DFT results

Within PBEsol, NiCu6Zn (P4/mmm) is found to have an E_form of -0.04 eV/atom.
Within PBEsol, FeCoAl2 (I4_1/amd) is found to have an E_form of -0.50 eV/atom.
PbZn2SnS4 (Pmmm) was studied in revTPSS (remark: doubtful: it includes the strain energy of another functional's geometry), where its E_form equals -0.35 eV/atom.
Within r²SCAN+D3(BJ), SbOI3 (C2/m) is found to have an E_form of -0.60 eV/atom.
LuMgSn2 (P4/nmm) was studied in r2SCAN, where its E_form equals -0.43 eV/atom.
Within HSE06, HfZr2CrN4 (C2) (remark: doubtful: it includes the strain energy of another functional's geometry) is found to have an E_form of -1.50 eV/atom.
Co4PtAl5 (P4/mmm) was studied in optB88-vdW (remark: doubtful: it includes the strain energy of another functional's geometry), where its E_form equals -0.65 eV/atom.
Pb2MgSbP (Cmc21) was studied in HSE06, where its E_form equals -0.13 eV/atom.
CO2 (carbon dioxide) (Pa-3) was studied in rev-vdW-DF2, where its E_form equals -1.38 eV/atom.
Within OFR2, CaCu2Ga (R-3m) is found to have an E_form of -0.28 eV/atom.
Within BEEF-vdW, KAl2TaO6 (R-3) is found to have an E_form of -2.65 eV/atom.
Within MS0, MgInF5 (Immm) is found to have an E_form of -2.91 eV/atom.
Within LDA, Pb2AlTaO6 (P4/mmm) is found to have an E_form of -2.74 eV/atom.
Within r2SCAN, BaAg2SiTe3Se (Cmm2) is found to have an E_form of -0.70 eV/atom.
Within MS0, C4H6Cl10Ge4 (P-1) (remark: doubtful: it includes the strain energy of another functional's geometry) is found to have an E_form of -0.59 eV/atom.
Ni13CoIr2 (P4/mmm) was studied in vdW-DF2 (remark: doubtful: it includes the strain energy of another functional's geometry), where its E_form equals 0.19 eV/atom.